Relaxed structures from a DFT study of an ordered monolayer of the amine C8H19N (R-NH2 → RNH2*, R = octyl) on bare MgO(100)

They can include metastable forms, forms that only their symmetry keeps from distorting, and reference structures, such as a clean host or a free molecule. Many lattices were held, and may come from another functional. Learned potentials proposed many of the starting structures, and made any amorphous part.

A slab (16 C, 38 H, 15 Mg, 2 N and 15 O atoms), relaxed in rev-vdW-DF2 with the first 10 atoms held:
86
Lattice="-5.9328 2.9664 0 -2.9664 -5.9328 0 0 0 36" pbc="T T F"
O -4.468 -4.457 1
Mg -5.951 -2.973 1.04
Mg -2.985 -2.973 1.04
O -7.435 -1.491 1
O -4.468 -1.491 1
O -1.502 -1.491 1
Mg -5.951 -0.007 1.04
Mg -2.985 -0.007 1.04
Mg -0.018 -0.007 1.04
O -4.468 1.476 1
O -5.951 -2.971 3.137
Mg -7.439 -1.486 3.137
O -5.953 -0.009 3.136
O -0.016 -0.008 3.133
Mg -4.458 1.469 3.138
Mg -4.469 -4.457 3.151
O -2.983 -2.975 3.162
Mg -4.454 -1.491 3.155
Mg -1.519 -1.487 3.154
O -2.987 -0.008 3.158
Mg -5.948 -2.986 5.219
Mg -5.945 0.001 5.195
Mg -0.025 -0.016 5.197
O -4.46 -4.457 5.275
Mg -3.002 -2.958 5.338
O -7.414 -1.516 5.302
O -4.498 -1.49 5.306
O -1.48 -1.494 5.298
O -4.481 1.492 5.274
Mg -2.974 0.022 5.374
H -7.853 -0.997 7.111
H -3.801 -1.109 7.294
N -2.595 -3.328 7.587
N -3.336 -0.259 7.657
H -3.995 -4.834 7.842
H -4.94 1.07 7.774
H -2.044 -2.642 8.111
H -2.536 -0.56 8.218
C -3.477 -4.092 8.476
C -4.285 0.514 8.473
H -5.634 -1.125 8.827
H -4.269 -3.419 8.859
H -3.716 1.277 9.038
H -7.851 -2.402 9.243
C -5.134 -0.336 9.426
C -2.759 -4.768 9.643
H -1.102 -0.542 9.848
H -5.947 0.288 9.846
H -3.495 -1.549 10.181
H -2.3 -3.994 10.29
C -0.698 0.271 10.486
C -4.362 -0.985 10.578
H -4.543 -5.085 10.834
H -5.626 -2.729 10.765
H -3.936 -0.194 11.226
H -5.023 2.068 11.339
C -5.226 -1.928 11.418
C -5.921 2.614 11.687
H -1.245 -2.105 11.833
H -6.111 -1.378 11.791
H -3.595 -3.098 12.235
H -8.51 -2.511 12.346
C -0.877 -1.296 12.495
C -4.491 -2.561 12.601
H -5.735 -4.327 12.752
H -1.781 -0.752 12.83
H -4.11 -1.76 13.265
C -5.363 -3.519 13.414
H -5.19 0.533 13.371
C -6.111 1.05 13.705
H -6.266 -2.985 13.769
H -7.32 -0.737 13.779
H -3.744 -4.679 14.259
H -5.776 1.853 14.39
C -6.997 0.066 14.469
C -4.644 -4.142 14.612
H -1.989 -2.385 14.784
H -2.941 0.018 14.777
H -4.276 -3.336 15.275
H -5.388 -1.077 15.401
C -2.566 0.839 15.412
C -6.312 -0.55 15.688
H -3.445 1.365 15.82
H -6.968 -1.274 16.198
H -2.023 0.386 16.257
H -6.035 0.226 16.421

A slab (16 C, 38 H, 15 Mg, 2 N and 15 O atoms), relaxed in rev-vdW-DF2 with the first 10 atoms held:
86
Lattice="-5.9328 2.9664 0 -2.9664 -5.9328 0 0 0 36" pbc="T T F"
O -4.468 -4.457 1
Mg -5.951 -2.973 1.04
Mg -2.985 -2.973 1.04
O -7.435 -1.491 1
O -4.468 -1.491 1
O -1.502 -1.491 1
Mg -5.951 -0.007 1.04
Mg -2.985 -0.007 1.04
Mg -0.018 -0.007 1.04
O -4.468 1.476 1
O -5.947 -2.97 3.135
Mg -7.44 -1.485 3.134
O -5.953 -0.008 3.133
O -0.019 -0.006 3.133
Mg -4.456 1.47 3.136
Mg -4.47 -4.459 3.153
O -2.984 -2.974 3.164
Mg -4.45 -1.49 3.154
Mg -1.522 -1.485 3.156
O -2.986 -0.008 3.158
Mg -5.946 -2.987 5.211
Mg -5.94 0.004 5.18
Mg -0.027 -0.014 5.197
O -4.46 -4.456 5.288
O -7.408 -1.516 5.283
O -4.497 -1.489 5.313
O -1.482 -1.495 5.308
O -4.482 1.496 5.258
Mg -3.007 -2.958 5.351
Mg -2.979 0.021 5.397
H -7.707 -0.973 6.998
H -3.901 -1.018 7.439
N -2.4 -3.367 7.608
H -5.114 1.104 7.636
N -3.434 -0.136 7.703
H -1.837 -2.623 8.032
H -3.581 -5.009 8.104
H -2.658 -0.379 8.328
C -4.383 0.759 8.391
C -3.033 -4.204 8.63
H -3.835 1.666 8.705
H -4.806 -3.007 8.8
H -5.665 -0.757 9.24
H -8.227 -1.732 9.301
C -4.004 -3.382 9.465
H -0.886 -1.499 9.619
C -5.103 0.132 9.589
H -3.476 -2.484 9.841
H -4.352 -0.248 10.309
H -2.168 0.896 10.3
C -6.058 1.076 10.325
C -4.604 -4.131 10.651
H -5.503 1.966 10.68
H -6.373 -2.897 10.806
H -7.311 -0.487 11.15
H -3.789 -4.496 11.306
C -5.561 -3.262 11.465
C -6.755 0.401 11.51
H -2.569 -1.287 11.613
H -5.025 -2.355 11.806
H -5.984 0.008 12.201
C -1.773 -1.656 12.29
H -3.734 1.05 12.332
H -1.226 -0.754 12.626
C -6.166 -3.975 12.672
H -7.925 -2.725 12.818
H -2.948 -3.25 13.169
H -5.35 -4.336 13.328
C -7.119 -3.097 13.482
C -2.414 -2.338 13.5
H -4.188 -1.106 13.584
H -6.581 -2.195 13.834
H -1.619 -2.689 14.187
C -3.38 -1.434 14.267
H -5.314 1.219 14.325
H -2.851 -0.513 14.57
C -4.779 2.119 14.679
H -3.578 -5.507 14.822
H -4.537 -3.017 15.231
H -3.976 1.752 15.346
C -8.7 -2.919 15.468
C -3.991 -2.098 15.5
H -8.174 -2.042 15.879
H -4.697 -1.425 16.013
H -3.209 -2.379 16.226
H -0.267 -0.491 16.309

A slab (16 C, 38 H, 15 Mg, 2 N and 15 O atoms), relaxed in rev-vdW-DF2 with the first 10 atoms held:
86
Lattice="-8.8991 5.9328 0 -2.9664 -2.9664 0 0 0 36" pbc="T T F"
O -4.468 -1.491 1
O -1.502 -1.491 1
Mg -5.951 -0.007 1.04
Mg -2.985 -0.007 1.04
Mg -0.018 -0.007 1.04
O -7.435 1.476 1
O -4.468 1.476 1
Mg -8.917 2.96 1.04
Mg -5.951 2.96 1.04
O -7.435 4.442 1
O -5.955 -0.005 3.134
O -0.017 -0.006 3.144
Mg -7.444 1.484 3.134
Mg -4.457 1.463 3.138
O -5.952 2.958 3.136
Mg -4.467 -1.492 3.156
Mg -1.505 -1.485 3.155
O -2.986 -0.008 3.153
O -8.913 2.96 3.159
Mg -7.435 4.449 3.155
Mg -5.947 -0.016 5.2
Mg -0.019 -0.002 5.211
Mg -5.953 2.95 5.191
O -4.476 -1.49 5.299
O -1.502 -1.487 5.296
O -7.415 1.45 5.311
O -4.488 1.491 5.273
Mg -8.926 3 5.349
O -7.422 4.442 5.293
Mg -2.986 -0.001 5.369
H -8.135 1.744 7.149
N -8.753 2.434 7.615
H -3.733 -0.914 7.73
N -3.118 -0.096 7.658
H -9.676 2.009 7.734
H -2.2 -0.363 8.028
H -4.706 1.215 7.973
H -3.119 1.964 7.999
C -3.677 1.072 8.348
H -7.112 3.137 8.691
H -8.784 4.979 8.66
C -8.18 2.911 8.872
C -8.883 4.16 9.401
H -9.968 3.952 9.487
H -8.194 2.137 9.67
C -3.653 1.046 9.876
H -6.691 0.235 9.975
H -2.609 0.911 10.22
H -5.293 2.422 10.212
H -4.221 0.172 10.252
C -4.218 2.339 10.467
H -3.042 -2.237 10.71
H -7.254 4.811 10.669
C -8.334 4.588 10.762
C -0.148 -0.146 11.387
H -1.227 -0.372 11.48
H -8.401 3.73 11.461
H -7.053 1.659 11.995
C -4.038 2.465 11.979
H -5.928 -0.591 12.224
H -8.619 0.902 12.316
C -7.536 0.82 12.536
H -4.54 1.619 12.488
H -10.377 3.416 12.673
H -3.187 -0.674 12.793
C -11.456 3.186 12.764
C -3.27 -1.574 13.434
H -8.553 5.264 13.423
H -4.352 -1.795 13.507
C -7.307 0.996 14.036
H -7.361 3.154 14.004
H -6.223 0.92 14.253
H -8.919 2.4 14.361
C -7.835 2.329 14.57
H -4.821 3.129 14.585
C -2.726 -1.255 14.829
H -1.642 -1.048 14.757
H -3.354 0.835 14.874
H -2.822 -2.153 15.468
C -3.436 -0.075 15.492
H -4.51 -0.286 15.629
C -7.589 2.522 16.065
H -6.513 2.465 16.301
H -7.955 3.501 16.414
H -3.011 0.153 16.482
H -8.099 1.744 16.655

A slab (16 C, 38 H, 15 Mg, 2 N and 15 O atoms), relaxed in rev-vdW-DF2 with the first 10 atoms held:
86
Lattice="-8.8991 5.9328 0 -2.9664 -2.9664 0 0 0 36" pbc="T T F"
O -4.468 -1.491 1
O -1.502 -1.491 1
Mg -5.951 -0.007 1.04
Mg -2.985 -0.007 1.04
Mg -0.018 -0.007 1.04
O -7.435 1.476 1
O -4.468 1.476 1
Mg -8.917 2.96 1.04
Mg -5.951 2.96 1.04
O -7.435 4.442 1
Mg -4.456 -1.502 3.142
O -5.957 -0.001 3.136
O -2.99 -0.002 3.133
Mg -7.44 1.482 3.134
Mg -4.465 1.474 3.128
O -5.949 2.957 3.143
Mg -1.497 -1.492 3.165
O -0.016 -0.007 3.154
O -8.912 2.952 3.16
Mg -7.448 4.455 3.165
Mg -5.944 -0.013 5.223
Mg -2.985 -0.006 5.207
Mg -5.941 2.953 5.211
O -4.492 -1.467 5.264
O -1.507 -1.474 5.279
O -7.42 1.459 5.317
O -4.47 1.478 5.294
Mg -8.941 2.972 5.282
O -7.411 4.415 5.306
Mg -0.024 0.009 5.378
H -7.734 1.977 7.239
N -2.95 -2.923 7.631
H -7.556 3.537 7.708
H -4.595 -1.645 7.765
N -8.119 2.694 7.883
H -10.855 2.966 7.89
H -9.304 5.073 7.873
H -3.048 -0.894 8.128
C -3.643 -1.811 8.301
C -8.036 2.282 9.293
H -8.596 1.334 9.409
H -6.994 2.069 9.623
C -3.91 -1.986 9.794
H -5.665 -0.722 9.847
H -9.677 3.548 9.845
H -1.503 0.038 9.953
H -8.092 4.302 10.037
H -4.159 0.126 10.225
C -8.643 3.353 10.19
H -2.954 -2.104 10.342
C -4.705 -0.825 10.392
C -8.668 3.028 11.683
H -9.198 2.069 11.849
C -4.982 -1.001 11.884
H -6.787 0.19 11.956
H -2.531 0.999 12.049
H -7.637 2.877 12.056
H -10.364 4.311 12.063
H -5.311 1.095 12.32
H -8.805 5.088 12.333
H -4.021 -1.078 12.43
C -5.818 0.125 12.492
C -9.354 4.138 12.485
C -6.076 -0.058 13.987
C -9.49 3.871 13.983
H -7.887 1.116 14.062
H -10.01 2.905 14.142
H -2.352 -0.831 14.234
H -3.611 1.935 14.158
H -6.419 2.031 14.417
H -8.487 3.756 14.438
H -5.107 -0.122 14.522
H -0.833 0.017 14.536
C -6.92 1.06 14.598
C -1.353 -0.948 14.702
C -7.171 0.88 16.093
C -1.53 -1.176 16.203
H -4.75 2.908 16.293
H -3.293 0.089 16.436
H -10.958 3.799 16.365
H -7.767 1.708 16.509
H -6.222 0.835 16.653
H -9.434 4.638 16.673
H -1.758 0.918 16.773
C -2.292 -0.04 16.884
H -2.429 -0.226 17.961

A slab (8 C, 19 H, 9 Mg, 1 N and 9 O atoms), relaxed in rev-vdW-DF2 with the first 6 atoms held:
46
Lattice="-5.9328 2.9664 0 -2.9664 -2.9664 0 0 0 36" pbc="T T F"
O -4.468 -1.491 1
O -1.502 -1.491 1
Mg -5.951 -0.007 1.04
Mg -2.985 -0.007 1.04
Mg -0.018 -0.007 1.04
O -4.468 1.476 1
Mg -1.509 -1.479 3.141
O -5.954 -0.005 3.137
O -0.015 -0.009 3.138
Mg -4.458 1.467 3.141
Mg -4.464 -1.488 3.157
O -2.983 -0.004 3.155
Mg -5.954 -0.007 5.2
Mg -0.017 -0.003 5.213
O -4.463 -1.48 5.281
O -7.417 1.463 5.291
O -4.487 1.492 5.307
Mg -2.961 -0.007 5.363
H -4.173 0.437 7.481
N -3.21 0.109 7.624
H -3.416 -1.96 7.741
H -2.705 0.872 8.086
H -6.947 1.638 8.109
C -3.131 -1.129 8.411
C -1.726 -1.345 8.956
H -7.632 -0.538 9.049
H -3.847 -1.139 9.26
H -1.468 -0.495 9.615
C -7.522 0.318 9.742
H -5.357 0.311 9.803
H -8.357 0.234 10.463
C -6.203 0.199 10.507
H -3.134 1.007 10.568
H -6.117 1.048 11.212
C -6.061 -1.112 11.28
H -3.904 -1.052 11.467
H -3.97 1.728 11.942
C -4.784 -1.214 12.116
H -1.736 -0.402 12.082
C -1.675 0.409 12.832
H -4.766 -0.394 12.859
H -8.394 0.374 12.989
H -2.54 0.263 13.502
C -3.349 -2.709 13.633
H -6.256 2.23 14.109
H -3.279 -1.952 14.431

A slab (8 C, 19 H, 9 Mg, 1 N and 9 O atoms), relaxed in rev-vdW-DF2 with the first 6 atoms held:
46
Lattice="-5.9328 2.9664 0 -2.9664 -2.9664 0 0 0 36" pbc="T T F"
O -4.468 -1.491 1
O -1.502 -1.491 1
Mg -5.951 -0.007 1.04
Mg -2.985 -0.007 1.04
Mg -0.018 -0.007 1.04
O -4.468 1.476 1
Mg -4.46 -1.499 3.143
O -5.948 -0.008 3.139
O -2.985 -0.007 3.14
Mg -4.476 1.486 3.142
Mg -1.498 -1.488 3.156
O -0.017 -0.004 3.157
Mg -5.95 -0.003 5.219
Mg -2.99 -0.007 5.207
O -4.487 -1.472 5.307
O -1.498 -1.484 5.291
O -4.452 1.464 5.287
Mg -5.918 2.958 5.359
H -4.139 -2.233 7.366
H -0.891 -0.88 7.614
N -0.444 0.042 7.598
H -6.644 -0.132 8.215
C -2.725 -2.606 8.852
H -2.518 -1.519 8.857
H -4.575 1.476 8.89
C -7.35 -0.408 9.023
H -0.397 0.172 9.741
H -4.667 -0.591 9.927
C -6.735 -0.15 10.398
H -6.563 0.938 10.525
H -2.623 0.985 10.516
C -5.43 -0.895 10.668
H -7.472 -0.425 11.177
H -2.813 -1.069 11.708
C -4.905 -0.649 12.085
H -4.756 0.439 12.232
H -3.743 -2.468 12.254
C -3.605 -1.381 12.416
H -5.684 -0.946 12.813
H -6.948 1.408 13.474
C -3.124 -1.14 13.847
H -2.996 -0.053 14.007
H -7.869 0.01 14.071
C -7.749 1.102 14.167
H -3.911 -1.46 14.555
H -7.406 1.313 15.192

A slab (8 C, 19 H, 9 Mg, 1 N and 9 O atoms), relaxed in rev-vdW-DF2 with the first 6 atoms held:
46
Lattice="-5.9328 2.9664 0 -2.9664 -2.9664 0 0 0 36" pbc="T T F"
O -4.468 -1.491 1
O -1.502 -1.491 1
Mg -5.951 -0.007 1.04
Mg -2.985 -0.007 1.04
Mg -0.018 -0.007 1.04
O -4.468 1.476 1
Mg -1.509 -1.48 3.142
O -5.95 -0.006 3.141
O -0.016 -0.007 3.135
Mg -4.457 1.468 3.142
Mg -4.468 -1.489 3.158
O -2.985 -0.006 3.157
Mg -5.949 -0.002 5.22
Mg -0.012 -0.009 5.199
O -4.459 -1.488 5.297
O -7.417 1.466 5.287
O -4.48 1.495 5.296
Mg -2.996 -0.01 5.362
H -1.867 0.696 7.426
N -2.722 0.159 7.62
H -2.517 -1.924 7.703
H -3.39 0.792 8.064
C -2.492 -1.066 8.401
H -6.276 1.965 8.42
H -3.332 -1.197 9.105
C -1.165 -1.129 9.151
H -6.983 -0.315 9.161
H -1.092 -0.286 9.864
C -6.917 0.514 9.892
H -4.754 0.527 9.969
H -7.762 0.368 10.59
C -5.604 0.404 10.667
H -2.556 1.213 10.704
C -5.456 -0.915 11.423
H -5.527 1.245 11.382
H -3.294 -0.909 11.539
H -6.314 -1.038 12.109
C -4.157 -1.034 12.22
H -1.15 -0.223 12.241
H -4.095 -0.198 12.943
C -4.025 -2.361 12.966
H -7.776 0.548 13.089
C -2.722 -2.516 13.748
H -1.914 0.494 13.656
H -5.633 2.43 14.238
H -2.63 -1.748 14.534

A slab (16 C, 38 H, 21 Mg, 2 N and 21 O atoms), relaxed in rev-vdW-DF2 with the first 14 atoms held:
98
Lattice="-8.8991 2.9664 0 -2.9664 -5.9328 0 0 0 36" pbc="T T F"
O -4.468 -4.457 1
Mg -8.917 -2.973 1.04
Mg -5.951 -2.973 1.04
Mg -2.985 -2.973 1.04
O -10.401 -1.491 1
O -7.435 -1.491 1
O -4.468 -1.491 1
O -1.502 -1.491 1
Mg -8.917 -0.007 1.04
Mg -5.951 -0.007 1.04
Mg -2.985 -0.007 1.04
Mg -0.018 -0.007 1.04
O -7.435 1.476 1
O -4.468 1.476 1
Mg -4.46 -4.462 3.147
O -8.917 -2.972 3.139
O -5.949 -2.976 3.141
O -2.987 -2.975 3.138
Mg -10.41 -1.499 3.144
Mg -7.426 -1.482 3.144
Mg -4.476 -1.484 3.144
Mg -1.492 -1.484 3.144
O -8.92 -0.01 3.137
O -2.984 -0.003 3.143
Mg -4.476 1.472 3.148
O -5.947 -0.008 3.158
O -0.02 -0.005 3.159
Mg -7.433 1.474 3.159
Mg -8.922 -2.966 5.211
Mg -5.952 -2.963 5.229
Mg -2.98 -2.97 5.213
Mg -8.916 -0.01 5.214
Mg -2.987 -0.008 5.211
O -7.412 -4.433 5.301
O -4.481 -4.441 5.324
O -10.395 -1.477 5.303
O -7.449 -1.502 5.286
O -4.452 -1.5 5.29
O -1.516 -1.502 5.279
O -7.43 1.473 5.281
Mg -5.959 -0.03 5.374
Mg -8.903 2.931 5.373
H -5.2 1.18 7.338
H -3.746 -4.894 7.388
N -3.224 -5.747 7.64
N -5.822 0.398 7.59
H -1.997 -0.941 7.815
H -9.01 0.427 7.847
H -6.74 0.785 7.824
H -5.634 -2.383 7.926
H -11.283 -2.501 8.155
C -1.108 -0.714 8.432
H -4.181 -0.528 8.486
C -5.26 -0.399 8.685
C -5.911 -1.773 8.807
H -7.011 -1.665 8.778
C -9.32 0.936 8.779
H -2.246 -3.165 8.987
H -9.344 -1.908 9.182
H -1.463 -0.245 9.373
H -8.396 1.139 9.358
H -5.848 -4.516 9.509
C -10.243 0.027 9.591
H -5.338 0.121 9.662
H -4.382 -2.574 10.112
C -5.484 -2.466 10.098
C -9.605 -1.282 10.06
C -6.125 -3.83 10.332
H -7.226 -3.732 10.287
H -1.704 -2.383 10.479
H -11.483 -2.264 10.512
H -8.647 -1.064 10.57
H -6.668 1.921 10.637
C -10.513 -2.066 11.01
H -5.726 -1.809 10.957
H -3.046 -0.581 11.189
C -9.924 -3.386 11.505
H -4.609 -4.491 11.723
C -5.714 -4.426 11.679
H -8.856 1.568 11.825
H -10.752 -1.429 11.884
C -3.337 0.132 11.984
H -4.441 0.184 11.952
H -8.987 -3.188 12.062
H -7.049 -0.209 12.066
C -7.926 1.762 12.392
H -6.003 -3.722 12.485
H -3.101 -2.529 12.847
C -7.352 0.442 12.904
C -2.893 -0.415 13.341
H -8.222 2.394 13.25
H -1.789 -0.423 13.382
H -8.087 -0.112 13.51
H -6.46 0.612 13.529
H -4.527 -1.832 13.642
C -3.425 -1.819 13.626
H -3.222 0.278 14.137
H -3.07 -2.199 14.596

A slab (16 C, 38 H, 21 Mg, 2 N and 21 O atoms), relaxed in rev-vdW-DF2 with the first 14 atoms held:
98
Lattice="-8.8991 2.9664 0 -2.9664 -5.9328 0 0 0 36" pbc="T T F"
O -4.468 -4.457 1
Mg -8.917 -2.973 1.04
Mg -5.951 -2.973 1.04
Mg -2.985 -2.973 1.04
O -10.401 -1.491 1
O -7.435 -1.491 1
O -4.468 -1.491 1
O -1.502 -1.491 1
Mg -8.917 -0.007 1.04
Mg -5.951 -0.007 1.04
Mg -2.985 -0.007 1.04
Mg -0.018 -0.007 1.04
O -7.435 1.476 1
O -4.468 1.476 1
Mg -4.471 -4.453 3.141
O -8.918 -2.978 3.143
O -2.987 -2.973 3.142
Mg -10.392 -1.483 3.15
Mg -4.471 -1.492 3.138
Mg -1.491 -1.501 3.149
O -5.949 -0.004 3.142
O -2.985 -0.007 3.139
O -0.02 -0.006 3.14
Mg -4.465 1.481 3.139
O -5.95 -2.975 3.15
Mg -7.441 -1.485 3.154
O -8.918 -0.007 3.157
Mg -7.443 1.467 3.152
Mg -8.919 -2.965 5.229
Mg -2.983 -2.972 5.231
Mg -5.958 -0.012 5.225
Mg -2.976 -0.021 5.22
Mg -0.019 -0.005 5.219
O -4.472 -4.453 5.297
Mg -5.942 -2.947 5.283
O -10.422 -1.503 5.284
O -7.423 -1.503 5.274
O -4.461 -1.483 5.288
O -1.511 -1.476 5.291
O -7.419 1.491 5.308
O -4.47 1.463 5.293
Mg -8.926 -0.023 5.399
H -6.723 -4.316 7.056
N -8.842 0.105 7.647
H -8.685 1.117 7.691
H -5.32 -4.257 7.948
N -6.293 -3.936 7.92
H -7.965 -0.34 7.947
H -2.004 -3.092 8.013
H -9.846 -2.388 8.008
H -4.086 -0.596 8.401
C -9.946 -0.301 8.541
C -9.815 -1.769 8.926
H -5.158 1.662 8.856
C -7.055 -4.462 9.057
C -3.889 -0.024 9.33
H -2.981 -5.194 9.428
H -8.813 -1.925 9.375
H -9.975 0.311 9.464
H -2.823 -0.201 9.583
H -7.584 1.571 9.664
C -10.885 -2.235 9.917
H -6.808 -3.889 9.97
H -4.6 -2.648 9.981
H -5.841 -0.473 10.142
C -4.78 -0.547 10.455
C -7.633 2.308 10.489
H -10.954 -1.51 10.751
H -9.59 -3.625 10.945
C -4.477 -1.987 10.862
H -0.77 -1.096 11.09
H -3.412 -2.065 11.159
H -8.309 -0.274 11.189
H -4.681 0.111 11.34
C -8.651 1.838 11.528
H -5.107 -4.588 11.57
H -6.425 -2.416 11.694
C -5.363 -2.482 12.004
C -8.363 0.427 12.046
C -5.054 -3.912 12.446
H -8.666 2.548 12.376
H -7.359 0.407 12.512
H -10.401 -0.052 12.584
H -9.068 -2.213 12.677
H -4.008 -3.967 12.806
H -5.26 -1.8 12.871
C -9.397 -0.089 13.048
H -2.797 -0.616 13.097
H -7.037 -4.355 13.179
C -5.993 -4.426 13.538
C -9.103 -1.51 13.526
H -9.44 0.595 13.915
H -8.127 -1.563 14.036
C -2.722 0.07 13.957
H -9.869 -1.872 14.23
H -5.929 -3.758 14.417
H -1.698 -0.017 14.357
H -3.417 -0.287 14.733

A slab (16 C, 38 H, 21 Mg, 2 N and 21 O atoms), relaxed in rev-vdW-DF2 with the first 14 atoms held:
98
Lattice="-8.8991 2.9664 0 -2.9664 -5.9328 0 0 0 36" pbc="T T F"
O -4.468 -4.457 1
Mg -8.917 -2.973 1.04
Mg -5.951 -2.973 1.04
Mg -2.985 -2.973 1.04
O -10.401 -1.491 1
O -7.435 -1.491 1
O -4.468 -1.491 1
O -1.502 -1.491 1
Mg -8.917 -0.007 1.04
Mg -5.951 -0.007 1.04
Mg -2.985 -0.007 1.04
Mg -0.018 -0.007 1.04
O -7.435 1.476 1
O -4.468 1.476 1
Mg -4.475 -4.45 3.146
O -8.918 -2.972 3.139
O -2.987 -2.974 3.141
Mg -10.391 -1.483 3.145
Mg -4.479 -1.5 3.145
Mg -1.492 -1.494 3.141
O -5.95 -0.008 3.138
O -2.985 -0.008 3.137
O -0.017 -0.004 3.138
Mg -7.44 1.469 3.144
Mg -4.46 1.485 3.144
O -5.949 -2.975 3.16
Mg -7.435 -1.489 3.16
O -8.918 -0.005 3.158
Mg -8.917 -2.971 5.215
Mg -2.976 -2.969 5.212
Mg -5.947 -0.005 5.21
Mg -2.988 -0.015 5.209
Mg -0.011 -0.011 5.221
O -4.445 -4.476 5.308
O -10.412 -1.496 5.297
O -7.431 -1.49 5.299
O -4.457 -1.488 5.305
O -1.516 -1.474 5.275
O -7.413 1.497 5.287
O -4.478 1.458 5.275
Mg -5.975 -2.967 5.385
Mg -8.934 0.012 5.37
H -4.872 -3.937 7.248
H -7.865 -0.712 7.462
N -5.668 -3.405 7.641
N -8.601 -0.002 7.593
H -3.894 0.818 7.781
H -8.141 0.875 7.858
H -8.332 -3.171 8.04
H -2.214 -1.992 7.973
H -5.294 -2.643 8.214
H -10.103 -1.317 8.162
C -6.539 -4.284 8.437
C -9.587 -0.436 8.586
C -7.77 -3.53 8.923
C -1.724 -2.329 8.907
H -6.012 -4.734 9.306
H -1.219 -1.437 9.33
H -6.086 0.688 9.279
H -3.273 -3.734 9.439
H -10.505 -3.221 9.514
H -7.441 -2.623 9.472
H -9.114 -0.761 9.535
H -4.354 -1.451 9.591
C -5.719 1.577 9.83
C -2.743 -2.88 9.905
C -9.868 -3.543 10.362
C -3.776 -1.885 10.433
H -5.132 1.184 10.683
H -2.2 -3.309 10.771
H -9.48 -2.609 10.812
H -3.263 -1.028 10.909
H -5.156 -3.457 10.962
H -8.21 0.763 10.957
H -6.429 -1.259 11.095
H -0.588 -0.006 11.115
C -4.723 -2.552 11.433
C -7.765 1.675 11.4
C -5.864 -1.677 11.951
C -8.876 2.571 11.954
H -7.126 1.328 12.234
H -7.214 -3.323 12.307
H -4.13 -2.923 12.292
H -11.385 -2.471 12.429
H -1.368 -1.965 12.479
H -5.452 -0.805 12.497
H -8.582 -1.198 12.554
H -2.591 0.262 12.716
C -6.821 -2.451 12.863
C -0.893 -1.091 12.962
C -7.987 -1.612 13.385
C -1.97 -0.162 13.523
H -6.252 -2.868 13.714
H -9.183 1.47 13.791
H -8.664 -2.21 14.016
H -7.628 -0.762 13.988
H -4.485 -5.249 14.067
H -2.641 -0.69 14.219
